Calculated properties

Task: estimate the RPBE//r2SCAN+rVV10 result for the reaction HF(g) → HF(surface, split or whole) on rearranged form of amorphous Al2O3 with OH, after adsorbing 5.4 HF per nm² (1.11 nm² cell) (remark: not checked against measurements; a rebuilt layer, which a real surface needn't reach; one patch of a glass that a learned potential made).
Answer: average reaction energy from zero to this coverage -0.74 eV and coverage-averaged reaction energy, 3.6 nm⁻² → this coverage -0.17 eV

Q: What does B2GP-PLYP-D3(BJ)//ωB97X-D3(BJ) give for gas-phase negative ion formation via e⁻ + ZrHF → ZrH + F⁻ (remark: not checked against measurements; a ground state's spin is unsure)?
A: The E_th (thermochemical, 0 K) is 3.46 eV.

Task: estimate the transition-state theory on optB88-vdW//r2SCAN+rVV10 (no better than guessing on published processes) result for the initial uptake of tetraisopropoxohafnium after the inhibitor (dimethylamino)trimethylsilane (100 Pa; a layer with a one-molecule gap in each cell wherever it stays) on clean Cu(111) vs. amorphous SiO2 with 4.1 OH/nm² (gas-phase precursor at a pressure of 10 Pa) (remark: r2SCAN+rVV10 missed its lab check on sticking probabilities; first steps on ideal surfaces, not a film's selectivity; one patch of a glass that a learned potential made; the limits are for a further step that takes 1 s or no time; the slab has a lower form; this approach missed its lab check on selectivity; uptake on Cu(111) may be too high; uptake on SiO2 is rough).
Answer: lower bound on log10 of the ratio of uptake rates, Cu(111) to SiO2, at 250 °C -1.0 and upper limit of log10(R_Cu(111)/R_SiO2) for uptake at 250 °C 0.0

Task: estimate the r2SCAN+rVV10 result for a free-standing (111) film of 5 cation layers cut from polar orthorhombic (Pca21) ZrO2 (polar axis c, with 4 HF taken up on each face per 46 Å² cell) (remark: not checked against measurements).
Answer: (d_1,2 − d_bulk)/d_bulk for cation planes numbered from the +P face 3.2 %, (d_2,3 − d_bulk)/d_bulk for cation planes numbered from the +P face 0.2 %, (d_3,4 − d_bulk)/d_bulk for cation planes numbered from the +P face 0.7 % and (d_4,5 − d_bulk)/d_bulk for cation planes numbered from the +P face 0.2 %

Task: estimate the HSE06 on r2SCAN geometries result for an O atom (bonded to 4 In; 2.93 Å from the defect) at an O vacancy holding two H (charge 0; as two H on metals; the missing O was bonded to 3 In; nearest metals In at 2.0 Å, In at 2.4 Å, In at 2.5 Å, In at 2.6 Å and In at 3.1 Å) in In-Ga-Zn oxide (amorphous, 5:1:6 metal atomic ratio) (remark: such values missed their lab check; a learned potential made the glass; includes a lasting rearrangement of the glass; the sign means little, as η is near 1).
Answer: C_Q (e²qQ/h) of ¹⁷O 1.89 MHz

Q: What does r2SCAN+rVV10//rev-vdW-DF2 give for CHNH2* → NH2* + CH* on Ni-terminated δ-Ni2Si(100) (b < a < c) (remark: the same calculation in rev-vdW-DF2 missed its lab check)?
A: The reaction barrier measured from the adsorbed reactant is 1.49 eV.

Task: estimate the B2GP-PLYP-D3(BJ)//ωB97X-D3(BJ) result for the gas-phase dissociative ionization e⁻ + HfOF → HfF + O⁺ + 2 e⁻ (remark: not checked against measurements).
Answer: E_th (thermochemical, 0 K) 21.04 eV

Task: estimate the HSE06 on r2SCAN+rVV10 geometries result for anatase TiO2 with 1 Be for Ti and 1 O vacancy in 8 formula units (lowest arrangement found, stress-free, space group P1) (remark: not checked against measurements).
Answer: calculated electronic band gap 4.1 eV

Task: estimate the ωB97M-V/SMD//B3LYP-D4 result for the second transition state in the aqueous cleavage of the Si-O bond of Si(CH3)3-OSi(OH)3 (a cluster model of a silylated oxide or low-k film) by F⁻ with NH4⁺ (3 further explicit waters, etchant at 1 mol/L, its parts already together, associative path; at this point: Si-O breaks).
Answer: Si-O Wiberg bond order (bond to the leaving group) 0.20, IAO net charge q(Si) of the central atom 1.60 e and IAO charge on the leaving O -1.05 e

Task: estimate the HSE06+rVV10 on r2SCAN+rVV10 geometries result for Co adatom on a free-standing 1T-HfS2 monolayer with a nearest-neighbour S divacancy across the layer, one vacancy in the top and one in the bottom face (remark: the same calculation in r2SCAN+rVV10 missed its lab check; may not be converged).
Answer: maximum binding energy over all sites, relative to the free atom (positive = bound) 3.63 eV, transition-state energy for penetration relative to the free atom -2.11 eV, relative energy of the deepest site (zero: adatom on pristine sheet) -0.95 eV and transition-state energy for passing through the sheet, relative to an adatom on the pristine sheet 0.57 eV

Q: What does r2SCAN + T-matrix and Boltzmann transport give for Si on B's site in zinc-blende BP in F-43m (charge +1, no free-carrier scattering, 1e20 defects/cm³) (remark: this method missed its lab check on dopants that give free carriers)?
A: The k_L (T = 200 K) is 503 W/m·K, the k_L (T = 400 K) is 211 W/m·K and the k_L (T = 600 K) is 140 W/m·K.

Q: What does r2SCAN+rVV10 give for the reaction Hhfac → hfac* + H* (by O-H scission, opening one of the surface's Si-O bonds; Hhfac = hexafluoroacetylacetone (enol)) on methylated a-SiO2 representing SiOCH, with surface densities of 2.8 nm⁻² for Si-CH3 and 1.4 nm⁻² for OH (lateral cell area: 1.45 nm²) (remark: one patch of a glass that a learned potential made; the slab may have a lower form)?
A: The Bader charge of the reacting Si atom at the transition state is 3.35 e and the Bader charge of the reacting H atom at the transition state is 0.68 e.

Q: What does CCSD(T)//ωB97X-D3(BJ) give for the gas-phase silylation reaction Zn(CH3)2 + Si2H6 → Zn(SiH3)(CH3) + SiH3CH3 (remark: not checked against measurements; its basis overbinds saddles with such heavy atoms, so the barrier is probably too low)?
A: The singlet TS enthalpy relative to isolated reactants (T = 298 K) is 154.5 kJ/mol.

Task: estimate the r2SCAN + transition-state theory result for hydrogen interstitial defect in a-In-Ga-O, In/Ga = 1/5 (180-atom model no. 4) (remark: a learned potential made the glass; the activation energy is too high, to judge by measurements).
Answer: E_a of defect diffusion in charge state +1, 100–400 °C 1.28 eV and log10 of the pre-exponential factor of the diffusion coefficient in cm²/s, q = +1, from 100 to 400 °C -1.5

Task: estimate the r2SCAN result for a Zn atom (bonded to 5 O; to 4 O without the defect; 3.55 Å from the defect) at an O vacancy (charge +2; the missing O was bonded to 1 Ga and 3 Zn; nearest metals Zn at 2.2 Å, Zn at 2.4 Å, Ga at 2.4 Å, Zn at 2.6 Å and Ga at 3.1 Å) in In-Ga-Zn oxide (amorphous, 1:1:4 metal atomic ratio) (remark: such values missed their lab check; a learned potential made the glass).
Answer: ⁶⁷Zn NMR quadrupolar coupling parameter C_Q -37.8 MHz and η_Q 0.74

Task: estimate the HSE06-D3(BJ)//r2SCAN+rVV10 result for the reaction O-H* + SiH3(NSi2H6) → O-SiH3* + disilazane (first ligand exchange) on hydroxylated m-HfO2(-111), OH_t = 2.3 nm⁻² and OH_br = 2.3 nm⁻² (t = terminal, br = bridging) (1.31 nm² slab cell) (remark: not checked against measurements).
Answer: E(separated products, best site found) − E(separated reactants) -0.94 eV

Q: What does LAK on r2SCAN geometries give for N-site-doped GaN (P63mc, [Ge]/([Ge]+[N]) = 6.25%, N_Ge = 2.7×10²¹ cm⁻³) (periodic dopants in charge state q = 0, undoped lattice parameters from r2SCAN, w/o SOC) (remark: not checked against measurements; the valence band edge is ill-defined)?
A: The shift of the lowest majority-spin VBM-derived level upon doping is -0.153 eV, the spectral weight of the lowest majority-spin VBM-derived level is 65 %, the shift of the second-lowest majority-spin VBM-derived level upon doping is 1.934 eV and the VBM spectral weight in the second lowest of its split levels (majority spin) is 19 %.

Q: What does rev-vdW-DF2 with spin-orbit coupling give for 4-layer WSe2 with AbA BcB CaC AbA stacking (stacking listed bottom to top, anions in uppercase) (remark: not checked against measurements)?
A: The contribution of layer 1 from the bottom to the conduction band minimum is 31 %, the contribution of layer 2 from the bottom to the conduction band minimum is 41 %, the contribution of layer 3 from the bottom to the conduction band minimum is 22 % and the contribution of layer 4 from the bottom to the conduction band minimum is 6 %.

Q: What does LAK + a wind-force scattering model give for the vacancy-mediated Si self-diffusion jump in orthorhombic RhSi in Pnma (migration path of 3.62 Å, initial-to-final site vector (0.13, -0.5, -0.5) in crystal coordinates) (remark: the same calculation in r2SCAN missed its lab check; may be far off, as the crystal has few carriers; its sign is often wrong in transition metals)?
A: The electron-wind coefficient K = Z*_wind ρ for current along the jump (negative for a push along the electron flow) is 606 μΩ-cm.

Task: estimate the PBE0-D3(BJ)//ωB97X-D3(BJ) result for gaseous AsFCl2 (name: dichlorofluoroarsine) (remark: not checked against measurements).
Answer: adiabatic ionization energy 10.72 eV, adiabatic EA 1.65 eV and E(neutral) − E(anion) at the anion's equilibrium geometry 3.71 eV

Q: What does rev-vdW-DF2 give for the reaction Mo((CH3)3CN)2(N(CH3)2)2* → Mo((CH3)3CN)2(CH3NCH2)(N(CH3)2)* + H* on Mo(111)?
A: The C-H bond length in the transition state (breaking bond) is 1.47 Å, the rigid-slab imaginary frequency at the first-order saddle point, given as a positive number is 791 1/cm, the net Bader charge on the adsorbate in the activated complex is -2.13 e and the ZPE correction to E_a,fwd is -0.12 eV.

Task: estimate the r2SCAN result for a Ga atom (bonded to 4 O; 2.89 Å from the defect) at an O vacancy holding one H (charge +1; as H on metal; the missing O was bonded to 2 In and 1 Ga; nearest metals In at 2.0 Å, In at 2.2 Å, Ga at 2.9 Å, Ga at 3.1 Å and Zn at 3.2 Å) in a-InGaZnO4 at a low density of 5.53 g/cm³ (remark: not checked against measurements; a learned potential made the glass; without the cell's charged background, about 0.2 eV higher per unit of positive charge; with the core hole its sign may differ).
Answer: Ga 1s binding energy shift in the initial-state approximation, relative to the Ga mean in the pristine film 0.05 eV and initial-state Ga 1s core-level binding energy shift relative to the same atom in the defect-free structure 0.08 eV

Task: estimate the r2SCAN result for an O atom (bonded to 1 Ga and 3 Zn; 2.85 Å from the defect) at an O vacancy holding one H (charge +1; as H on metal; the missing O was bonded to 2 Ga and 1 Zn; nearest metals Ga at 1.8 Å, Zn at 1.9 Å, Zn at 2.5 Å, Ga at 3.2 Å and Zn at 3.6 Å) in Ga-Zn-O in the amorphous phase (Ga:Zn at. ratio 1:2) (remark: not checked against measurements; a learned potential made the glass; includes a lasting rearrangement of the glass; without the cell's charged background, about 0.2 eV higher per unit of positive charge; with the core hole its sign may differ).
Answer: O 1s binding energy shift in the initial-state approximation, relative to the O mean in the pristine film 0.48 eV and initial-state O 1s core-level binding energy shift relative to the same atom in the defect-free structure -0.01 eV

Q: What does PBEsol give for the point defect Li_{Fe} in bcc Fe (remark: the same calculation in RPBE missed its lab check)?
A: The elastic dipole P, with P_ij = P δ_ij (positive for expansion of the host) is -2.0 eV.